Within r2SCAN, PdWNbZr [Immm] (+2% [010] uniaxial strain) is found to have a lowest optical phonon at the zone centre (negative if imaginary) of 49.93 cm⁻¹. In₂Ca₂SrAs₄ [C2/m] was studied in HISS, where its volume equals 29.1 Å³/atom. Mg3CdGe8 [R-3m] was studied in HSE06, where its density of states within about 0.4 eV of the Fermi level equals 0.198 states/eV per atom, its highest zone-centre vibration of the computed cell equals 268.7 cm⁻¹ and its energy of mixing from MgGe2 and CdGe2 in the R-3m structure equals 6.981 meV/atom. Within mBEEF, PbSi₅C₆ [P31m] is found to have a hole mass (harmonic mean over directions) of 0.627 m_e.